[RPBE] Os in P63/mmc, Ir substituting for Os, 1 in 36 (remark: doubtful: it includes the strain energy of another functional's geometry): substitution energy E_sub = 0.0 eV
[DFT (PBEsol)] (001) Rh1 Sn1 surface in P2_13, cubic, 10.3 Å film: workfunction = 4.5 eV
[r2SCAN meta-GGA] (010) Si2 Ti1 Zr1 surface in P2_1/m, monoclinic, 7.4 Å film: N(E) within ~0.2 eV of EF = 0.526 states/eV per atom
[DFT (PBEsol)] Ge3Si3N8 in P-6, S substituting for N (next to 3 Ge), 1 in 16: a = 7.985 Å, cell length c = 3.025 Å, avg. dopant–NN distance (3 neighbors) = 2.252 Å, relative change in mean atomic volume = 5.037 %
[DFT (PBE)] (010) O2 Ti1 surface in Pnma, orthorhombic, 5.7 Å film: IP = 7.8 eV [expt.: O2 Ti1 (anatase, I41/amd): ionisation energy 7.3 eV (valence band maximum relative to vacuum)]
[DFT-LDA] (100) Si1 Ti1 surface in Cmmm, orthorhombic, 5.4 Å film: workfunction = 4.2 eV
[DFT (PBE)] PdNiGe2 in Pmn21, (100) surface, 7.1 Å film: workfunction = 4.5 eV
[r2SCAN meta-GGA] (11-20) Ca1 Mn2 P2 surface in P-3m1, trigonal, 5.6 Å film: magnetic moment = 1.2 μ_B/atom
[MACE-MPA-0 (machine-learned potential)] Ta2N in P-3m1, P substituting for N, 1 in 9: substitution energy E_sub = 2.0 eV
[DFT (PBE)] (110) C1 Cr2 N1 Nb2 surface in P4mm, tetragonal, 6.4 Å film (remark: doubtful): workfunction = 3.8 eV
[DFT (PBEsol)] zinc-blende GaN in F-43m, (110) surface, 6.4 Å film: surface formation energy = 1.9 J m-2
[r2SCAN meta-GGA] Hf1 N5 Ti4 in R-3m, rhombohedral, neutral V_N defect (site 1 of 3), 40-atom cell: average outward displacement of the defect's nearest neighbors = 0.033 Å, maximum change in position of a host atom = 0.062 Å
[PET-OMat-S (machine-learned potential)] Ag1 Al1 in P-6m2, hexagonal, neutral V_Ag defect, 36-atom cell, Al-rich: formation enthalpy = 0.4 eV
[DFT (PBEsol)] (11-20) Ga1 In1 S3 surface in R3c, rhombohedral, 12.7 Å film: average nearest-neighbor distance ⟨dNN⟩ = 2.310 Å, slab thickness d between the centres of the outermost atoms = 13.11 Å, shortest interatomic contact = 2.232 Å
[HSE06 hybrid DFT] SnGe2SeTe2 in P3m1: computed direct band gap = 0.787 eV
[DFT (PBE)] (111) fluorite CaF2 surface, 12.5 Å film: electron affinity χ = 0.7 eV